Task: estimate the HISS result for the (001) facet of SrPtGe (#198) (6.6 Å film) (remark: doubtful: it includes the strain energy of another functional's geometry).
Answer: surface energy 1.05 J/m2

Task: estimate the r2SCAN result for the (010) facet of Cd3ZnS3Se (#8) (6.1 Å film).
Answer: surface energy 0.41 J/m2

Q: What does LDA give for the (0001) facet of hexagonal niobium disilicide (11.0 Å film) (remark: doubtful: it includes the strain energy of another functional's geometry)?
A: The surface energy is 2.63 J/m2.

Q: What does r2SCAN+SOC give for the (110) facet of SrHN (#107) (15.9 Å film)?
A: The surface energy is 0.28 J/m2.

Task: estimate the BEEF-vdW result for the (100) facet of plutonium ditelluride (#129) (10.9 Å film) (remark: doubtful: it includes the strain energy of another functional's geometry).
Answer: surface energy 0.54 J/m2

Task: estimate the HSE06 result for the (010) facet of BaSrCrO4 (#11) (11.5 Å film).
Answer: surface energy 0.47 J/m2

Q: What does HSE06 give for the (100) facet of Y2IrNi (#11) (5.2 Å film) (remark: doubtful: it includes the strain energy of another functional's geometry)?
A: The surface energy is 0.94 J/m2.

Task: estimate the HISS result for the (100) facet of MgCd4Se5 (#82) (9.6 Å film) (remark: doubtful: it includes the strain energy of another functional's geometry).
Answer: surface energy 0.71 J/m2

Q: What does r2SCAN+SOC give for the (100) facet of Sr5CaZn6 (#65) (8.0 Å film)?
A: The surface energy is 0.63 J/m2.

Q: What does PBEsol give for the (11-20) facet of RuPt2Au (#166) (5.5 Å film)?
A: The surface energy is 2.21 J/m2.

Task: estimate the HSE12s result for the (010) facet of HfNb2MoC4 (#12) (6.3 Å film) (remark: doubtful: it includes the strain energy of another functional's geometry).
Answer: surface energy 3.21 J/m2

Task: estimate the r2SCAN result for the (010) facet of LaAsS (#62) (5.9 Å film).
Answer: surface energy 1.31 J/m2